In2Al2N3P in P3m1
functional: TM
mean density of states in a window of roughly ±0.2 eV centred on EF: 0.151 states/eV per atom

AgP2F12 in #2, two-dimensional crystal, 2-layer slab
functional: r2SCAN+D3(BJ)
remark: doubtful: the average over energy may be far from the value at the Fermi level itself, and can even change the other way
mean density of states in a window of roughly ±0.2 eV centred on EF: 0.367 states/eV per atom